PET-OMAD-S (machine-learned potential) run on Mo₂RuCu (space group P4mm, No. 99) finished: formation energy = 0.22 eV per atom
PBEsol run on BeHg₆Se₅Te₂ (space group R3m, No. 160) finished: formation energy = -0.21 eV per atom
SevenNet-l3i5 (machine-learned potential) run on YBO₂S (space group Cmc2₁, No. 36) finished: formation energy = -2.54 eV per atom
HSE06 run on Bi2TaNbO8 (space group P2) finished: formation energy = -2.17 eV per atom